[DFT-r2SCAN] Hf2TaCo (P4/mmm, tetragonal): interband imaginary permittivity ε″ at 0.5 eV = 54, interband imaginary permittivity ε″ at 0.75 eV = 44, interband imaginary permittivity ε″ at 1 eV = 32, interband imaginary permittivity ε″ at 1.25 eV = 32, interband imaginary permittivity ε″ at 1.5 eV = 32, interband imaginary permittivity ε″ at 2 eV = 22
[DFT-r2SCAN] Y4RuGa12 (Im-3m, cubic) (remark: metallic, and in good metals electrons carry most of the heat): Pugh ratio (K/G) = 1.79, compressional wave velocity = 4.77 km s⁻¹, S-wave velocity V_S = 2.70 km s⁻¹, average acoustic velocity = 3.00 km s⁻¹, Debye characteristic temperature = 338 K, minimum lattice thermal conductivity = 0.81 W/m-K
[DFT-r2SCAN] Sc2Ir5GaSi2 (P4/mbm, tetragonal): shear modulus G = 104 GPa, Young's modulus E = 269 GPa, Poisson's ratio = 0.30, theoretical density = 12.9 g/cm³, K = 221 GPa, universal anisotropy index A^U = 0.11
[r²SCAN+rVV10] Y6As5 (C2/m): ħω_p (intraband, unscreened) = 2.46 eV, unscreened plasma energy (minimum over polarisation directions) = 2.38 eV, lowest plasmon energy = 16.09 eV, absorptance averaged over the solar spectrum in the opaque limit = 64 %, luminous transmittance T_lum for a 10 nm thin film = 38 %, width of the photon-energy range with hyperbolic dispersion = 0.00 eV
[r²SCAN+rVV10] C7H8N2O4S (P-1, triclinic): Pugh ratio (K/G) = 2.40, compressional wave velocity = 3.63 km s⁻¹, S-wave velocity V_S = 1.88 km s⁻¹, average acoustic velocity = 2.10 km s⁻¹, Debye characteristic temperature = 296 K, minimum lattice thermal conductivity = 0.92 W/m-K
[DFT-r2SCAN] MgRhIrSi (F-43m, cubic): density of electronic states at ε_F = 0.33 per eV per atom
[DFT-r2SCAN] Zr4Cu (I4/m, tetragonal): E_form = -0.01 eV per atom
[DFT-HSE06] LaCuAsF (P4/nmm): calculated band gap = 0.00 eV
[DFT-r2SCAN] CsK2ZnF6 (P2_1/c, monoclinic): calculated band gap = 0.00 eV
[DFT-r2SCAN] Mg2Pd2Si3 (C2/m, monoclinic): lightness (L*) = 79, CIE a* = -2, b* = -1, CIELAB chroma C* = 2
[r²SCAN+rVV10] C14H12MnNO3 (P-1, triclinic): minimum H–C interatomic distance = 1.08 Å, minimum C–O interatomic distance = 1.16 Å, minimum N–C interatomic distance = 1.36 Å, nearest-neighbour C–C distance = 1.37 Å, minimum Mn–C interatomic distance = 1.76 Å
[DFT-r2SCAN] NbPdPtAl (P4mm, tetragonal): minimum Pd–Al interatomic distance = 2.58 Å, minimum Pt–Al interatomic distance = 2.61 Å, nearest-neighbour Nb–Nb distance = 2.87 Å
[r²SCAN shifted to the HSE06 gap] PbBi2MgO6 (R3): long-wavelength limit of the optical refractive index n_∞ = 2.29, electronic contribution to the dielectric constant = 5.26, index of refraction n for 589 nm light = 2.40, long-wavelength birefringence = 0.064, birefringence (λ = 589 nm) = 0.084, Abbe's number = 16
[r²SCAN+U] SrMn(PO4)2 (C2/m, monoclinic): band-gap shift per unit pressure = 48.6 meV/GPa, calculated V(dE_g/dV) = -3.55 eV, calculated logarithmic volume derivative of the minimum direct bandgap = -3.51 eV, logarithmic volume derivative of the magnetic moment = 0.23, K = 73.0 GPa
[DFT-r2SCAN] Ni3Pt2 (R-3m, rhombohedral): density of electronic states at ε_F = 0.70 per eV per atom
[DFT-r2SCAN] RuIr2 (Immm, orthorhombic): Ru 4d electron count per atom (filled states) = 7.2, occupied Ru 4d band center relative to the Fermi level = -3.32 eV, Ir 5d electron count per atom (filled states) = 7.8, occupied Ir 5d band center relative to the Fermi level = -3.90 eV
[DFT-r2SCAN] TiAg4Zn5 (P4/mmm, tetragonal): minimum Ag–Zn interatomic distance = 2.75 Å, minimum Ti–Zn interatomic distance = 2.78 Å
[DFT-r2SCAN] Ca2GaAl3 (R-3m): density of electronic states at ε_F = 0.41 per eV per atom
[r²SCAN shifted to the HSE06 gap] Na2VAs2 (Ibam, orthorhombic): calculated absorption onset relative to the band gap = 0.00 eV, direct absorption edge (α = 10 μm⁻¹) = 0.98 eV, direct absorption coefficient at 589 nm = 3.5 per μm, ideal solar cell efficiency η (thickness L = 0.5 μm, direct absorption) = 30.0 %
[DFT-r2SCAN] Ti4PdIn5 (P4/mmm, tetragonal): average Bader volume of Ti = 14.1 Å3, average Bader volume of Pd = 18.0 Å3, average Bader volume of In = 22.8 Å3
[r²SCAN+rVV10] Cs3LiU2Te6 (C2/m): D(E_F) with spin-orbit interaction = 0.39 per eV per atom
[DFT-r2SCAN] La2NiIr4Ge3 (P-4m2, tetragonal): minimum Ir–Ge interatomic distance = 2.48 Å, minimum Ni–Ir interatomic distance = 2.49 Å, minimum La–Ir interatomic distance = 3.20 Å
[DFT-r2SCAN] Na6O(AsO4)Cl (F-43m, cubic): average Bader volume of Na = 9.7 Å3, average Bader volume of As = 8.0 Å3, average Bader volume of O = 20.6 Å3, average Bader volume of Cl = 44.3 Å3
[DFT-r2SCAN] B-Ta2O5: m_e* at 4° from c = 2.3 m_e, b-axis electron effective mass = 2.9 m_e, electron effective mass at 4° from the normal to the bc plane = 3.1 m_e
[DFT-r2SCAN] ZrNiRhIn (F-43m, cubic): ħω_p (intraband, unscreened) = 2.20 eV, unscreened plasma energy (minimum over polarisation directions) = 2.05 eV, lowest plasmon energy = 14.00 eV, absorptance averaged over the solar spectrum in the opaque limit = 48 %, luminous transmittance T_lum for a 10 nm thin film = 26 %, absorptive part ε_2 of the interband dielectric function averaged from 800 to 2500 nm = 40
[DFT-r2SCAN] ThP2O7 (Pa-3, cubic): Th 6d electron count per atom (filled states) = 1.3, normalized first moment of the occupied Th 6d projected density of states about the VBM = -3.44 eV, Th 5f electron count per atom (filled states) = 0.6, normalized first moment of the occupied Th 5f projected density of states about the VBM = -2.31 eV, P 3p electron count per atom (filled states) = 1.0, normalized first moment of the occupied P 3p projected density of states about the VBM = -4.87 eV
[r²SCAN+rVV10] C6H7BrO4 (P2_1, monoclinic): energy offset between the first and second valence bands = 0.00 eV
[DFT-HSE06] CdSnAsP (Cc, monoclinic): calculated band gap = 0.73 eV
[r²SCAN shifted to the HSE06 gap] KEu(SO4)2·H2O (P2_1/c, monoclinic): long-wavelength limit of the optical refractive index n_∞ = 1.64, electronic contribution to the dielectric constant = 2.68, index of refraction n for 589 nm light = 1.69, long-wavelength birefringence = 0.055, birefringence (λ = 589 nm) = 0.074, Abbe's number = 9.6
[r²SCAN+U] Li3CrO4 (P212121): electron effective mass m_n* (density of states) = 15 m_e, effective density of states for electrons at T = 300 K = 1.4e+21 cm⁻³, separation between the lowest conduction band and the next one of the same spin = 0.00 eV, exchange splitting between the conduction band minima of the two spin channels = 0.94 eV, hole effective mass = 13 m_e, density of states effective mass of holes = 11 m_e
[r²SCAN+U] CaMn3O6 (P2_1/c, monoclinic): conduction-band effective mass along c = 14 m_e, b-axis electron effective mass = 27 m_e
[r²SCAN+U] Li4Cu3FeO8 (R-3m): in-plane (ab) electron effective mass = 1.0 m_e